DFT results

With r2SCAN+rVV10, we obtain for the (010) surface of Ca2CdSe3 [Cc, no. 9] a surface energy of 0.52 J/m².

With r2SCAN+rVV10, we obtain for the (210) surface of CaCd3Se4 [P-43m, no. 215] a surface energy of 0.60 J/m².